{"formula": "Zr6BSnSi", "sg": "P-6", "xc": "PBEsol", "DOS near EF (about ±0.2 eV) [states/eV per atom]": 0.719}
{"formula": "FeMnB", "sg": "Ima2", "xc": "PET-OMat-S (machine-learned potential)", "G_VRH [GPa]": 132.2, "Hill Young's modulus EH [GPa]": 313.5, "Hill-averaged Poisson ratio": 0.186, "aggregate compressional wave velocity VP [km/s]": 6.702, "polycrystalline transverse sound velocity [km/s]": 4.164, "Debye temperature from elastic wave velocities [K]": 661.3}
{"formula": "ZrSiN2O", "sg": "P21", "xc": "r2SCAN", "calculated minimum direct band gap [eV]": 3.707}
{"formula": "WTi4C5", "sg": "R-3m", "case": "-2.25% biaxial strain in the (0001) plane", "xc": "PBE", "volume per atom [Å3/atom]": 9.8}
{"formula": "Sr3HfSn2O9", "sg": "P4/mmm", "xc": "PBE", "hole effective mass mh* harmonically averaged over directions [mₑ]": 1.670}
{"formula": "ordered SnSe1.5Te0.5", "case": "freestanding sheet", "xc": "PBE", "remark": "doubtful", "work function [eV]": 5.27}
{"formula": "Mg5ZnO6", "sg": "C2/m", "case": "+0.75% biaxial strain in the (010) plane", "xc": "PBE", "remark": "doubtful", "hole effective mass mh* harmonically averaged over directions [mₑ]": 1.579}
{"formula": "antiperovskite Ti3TlN", "xc": "PBE", "unit-cell parameter a [angstrom]": 4.212, "calculated density [g cm⁻³]": 8.046, "mean NN distance [angstrom]": 2.280, "observed": "a = 4.191 Å (perovskite)"}